Calculated properties

At the hybrid DFT (HSE06) level, BiO₂ (space group P4₂/mnm) (starting space group Imma) (remark: doubtful: it includes the strain energy of another functional's geometry) shows a heat of formation of -0.83 eV atom⁻¹.
At the hybrid DFT (HSE06) level, Rb2WBr6 (space group Fm-3m) shows a heat of formation of -1.10 eV atom⁻¹. When Rb2WBr6 (Fm-3m) is measured, the formation enthalpy is -1106 kJ/mol (single crystal, 298 K).
According to rVV10, Ga₂As₂Se₃Te₃ (space group P2/m) has a heat of formation of -0.13 eV atom⁻¹.
At the OFR2 level, C8H14O6Se2 (space group P-1) (remark: doubtful: it includes the strain energy of another functional's geometry) shows a heat of formation of -0.41 eV atom⁻¹.
At the DFT (r2SCAN) level, CdHfO₃ (space group I4/mcm) shows a heat of formation of -2.75 eV atom⁻¹.
At the DFT (r2SCAN) level, Zr₅S₈ (space group R3̄m) shows a heat of formation of -1.87 eV atom⁻¹.
According to PET-OMat-S (machine-learned potential), Ga₅AlP₄Sb₂ (space group Pmm2) has a heat of formation of -0.30 eV atom⁻¹.
At the DFT (r2SCAN) level, In2Ga2AlSb5 (space group C222) shows a heat of formation of -0.23 eV atom⁻¹.
According to GAM, CrHfCN (space group P2₁/c) (remark: doubtful: it includes the strain energy of another functional's geometry) has a heat of formation of -0.12 eV atom⁻¹.
According to PET-OMat-S (machine-learned potential), Yb₄SiSe₃ (space group I4/mmm) has a heat of formation of -1.51 eV atom⁻¹.
At the HSE06+D3(BJ) level, Bi2In2Sb2Se9 (space group C2/m) (remark: doubtful: it includes the strain energy of another functional's geometry) shows a heat of formation of -0.43 eV atom⁻¹.
At the DFT (PBEsol) level, Au2ZnSiS4 (space group I-4) shows a heat of formation of -0.36 eV atom⁻¹.